Simulation summary

We ran r2SCAN on Pd7Cu4Ag (C2/m) and found that its principal EFG component Vzz at the Ag site is -2.61 ×10²¹ V/m² and its EFG asymmetry parameter η at the Ag site is 0.20.

We ran r2SCAN+rVV10 on Ba₃LaTe₄ (Cmmm) and found that its ρλ figure of merit along the worst transport axis is 45.1 ×10⁻¹⁶ Ω m².

When Sc4Pt3Sn (R-3m) is calculated with r2SCAN, the L* is 70, the CIELAB red-green coordinate a* is 8, the CIE b* is 3 and the CIELAB chroma C* is 8.

We ran r2SCAN on BaBeUS4 (P21/m) and found that its effective hole mass parallel to b is 2.0 m0, its effective mass of holes at 8° to the a-axis is 6.0 m0 and its hole effective mass mh* at 8° from the (001) normal is 12 m0.

We ran HSE06 on Ag₆Ge₂O₇ (P2₁) and found that its calculated energy band gap is 1.15 eV.

We ran r2SCAN on Sc₂Ag (Pnma) and found that its principal EFG component Vzz at the Ag site is -7.18 ×10²¹ V/m² and its EFG asymmetry parameter η at the Ag site is 0.93.

We ran r2SCAN shifted to the HSE06 gap on SrZn(CN₂)₂ (Cmcm) and found that its refractive index n along [100] at λ = 589 nm is 1.68, its refractive index along the b axis at 589 nm is 2.29 and its RI at 589 nm (along c) is 1.65.

When MgPt2Al9 (I41/amd) is calculated with r2SCAN, the reflectivity for light of wavelength 450 nm is 68 %, the reflectivity for light of wavelength 550 nm is 66 %, the reflectivity for light of wavelength 633 nm is 69 % and the reflectivity for light of wavelength 650 nm is 69 %.

When Ba2Sr2Au3 (I213) is calculated with r2SCAN, the ε2^inter(3 eV) is 1.4 and the ε2^inter(5 eV) is 6.3.

When CuScZrS4 (Imma) is calculated with r2SCAN, the shear modulus μ is 37.8 GPa, the Young's modulus is 98.8 GPa, the Poisson's ratio ν is 0.31, the volumetric mass density is 3.85 g cm⁻³, the bulk modulus (K) is 84.8 GPa and the universal anisotropy index (5G_V/GR + KV/KR − 6) is 0.25.

We ran r2SCAN+rVV10 on LaScC (Pmmn) and found that its wavelength of the reflectance dip is 420 nm and its reflectance at the dip is 39 %.

When RaFeF6 (C2/m) is calculated with r2SCAN+U, the m(Fe) is 3.27 μB.